## MoSiO₂ in P3m1, trigonal, under 1 GPa
r2SCAN+rVV10 results
N(E) within ~0.2 eV of E_F: 0.296 states/eV per atom
average v_F: 5.935 10⁵ m/s

## RbTe in P-62m, at 0.5 GPa
r²SCAN results
cell volume per atom: 46.8 Å3/atom

## In4PAsSb2 in I-42m
GGA-PBEsol results
ΔH_f: -0.11 eV per atom

## Sc₂OsPd in P4/mmm, tetragonal
OFR2 results
remark: doubtful
average v_F: 5.054 10⁵ m/s

## XeC₂O₄F₂ in C2/m, monoclinic, under 3 GPa
HSE06+D3(BJ) results
calculated E_g: 4.57 eV

## LiNbFeSn in F-43m, +0.5% biaxial strain in the (001) plane
HSE results
calculated E_g: 1.21 eV

## B2 PdAl in Pm-3m, -1% uniaxial strain along [111]
GGA-PBEsol results
cell volume per atom: 14.1 Å3/atom

## C₄H₂N₂O₄ in P2₁/c, monoclinic, under 1.5 GPa
r2SCAN+D3(BJ) results
lowest zone-center optical phonon frequency (negative if imaginary): 95.14 1/cm

## Ti₃RuZn₂ in I4/mmm, tetragonal, I4/mmm atomic arrangement with 67% mixed pairs
LDA results
remark: doubtful: it includes the strain energy of another functional's geometry
configurational energy (P4/mmm ordering taken as zero): 48.63 meV per atom

## CsBaP in P4/nmm, tetragonal
r2SCAN+D4 results
cell volume per atom: 42.5 Å3/atom

## MgCoMn₂B in P4/mmm, tetragonal
r²SCAN results
ΔH_f: -0.06 eV per atom

## Ca₃Ga₂O₆ in I4/mmm, tetragonal
MACE-MPA-0 (machine-learned potential) results
ΔH_f: -2.57 eV per atom

## MgCu2SiTe4 in Amm2, on the lattice of MgCu2GeTe4
HSE results
calculated E_g: 0.00 eV

## Ge₃Si in P2₁/m, monoclinic, under biaxial strain of +2% in the (001) plane, other dimensions fixed
HSE results
calculated minimum direct band gap: 0.410 eV

## LiTi₃O₆ in Cm, monoclinic
r²SCAN results
N(E) within ~0.2 eV of E_F: 0.341 states/eV per atom
degree of spin polarisation around E_F: 94.66 %
largest on-site spin moment: 0.397 μ_B

## U₄ReOsAl₆ in P3̄m1, trigonal
PBEsol+SOC results
net magnetization: 0.55 μ_B/atom